Computed values

Crystal, Case, Method, Remark, "ΔE_B(O 1s, initial state) with respect to the pristine-film O average [eV]", Change in the atom's initial-state O 1s binding energy on introducing the defect [eV]
amorphous InGaZnO4 of low density (4.75 g/cm³), "O atom (bonded to 4 Zn; 3.15 Å from the defect) at interstitial H (charge +1; as a hydroxyl; nearest metals Ga at 2.2 Å, Zn at 2.3 Å, Zn at 2.4 Å, In at 3.1 Å and Ga at 3.1 Å)", r²SCAN, "not checked against measurements; a learned potential made the glass; includes a lasting rearrangement of the glass; without the cell's charged background, about 0.2 eV higher per unit of positive charge; with the core hole its sign may differ", 0.10, 0.15